DFT results

compound  symmetry  system  functional  azimuthally averaged tensile surface stress [N/m]
In4Te3  Pnnm  (100) surface, ending in In over InTe3  r2SCAN+rVV10  0.8
marcasite-type FeSe2  -  (100) surface plane, outermost layer Se, subsurface Fe  DFT-r2SCAN  1.4
DyRu2SiC  Cmcm  (001) surface plane, outermost layer a half-occupied layer of DySi, subsurface Ru  DFT-r2SCAN  1.6
Ba4In6O13  Iba2  (010) surface plane, outermost layer InO, subsurface O  DFT-r2SCAN  0.8
BaPd2S4  P21/m  (001) surface, ending in half a plane of Ba2S2 over S  DFT-r2SCAN  0.0
ilmenite-type MnSnO3  R-3  (0001) surface plane, outermost layer Mn, subsurface 3 O  r2SCAN+U  -1.4
CuNiCr4Se8  F-43m  (110) surface plane, outermost layer a half-occupied layer of Cr2Se4, subsurface CuNiCr2Se4  DFT-r2SCAN  0.1
C13H13AgN4O3S  P-1  (10-1) surface, ending in 2 H over C2H and C3H  r2SCAN+rVV10  0.0
SrGaAl  P-6m2  (0001) surface plane, outermost layer a half-occupied layer of Sr, subsurface GaAl  DFT-r2SCAN  -0.7
Sc2PdCu  P4/mmm  (001) surface plane, outermost layer a half-occupied layer of Pd, subsurface Sc  DFT-r2SCAN  0.4
AgRuF6  R-3  (10-14) surface plane, outermost layer F, subsurface F  DFT-r2SCAN  0.3
Sc3FeC4  Immm  (001) surface plane, outermost layer Sc, subsurface 2 C  DFT-r2SCAN  2.3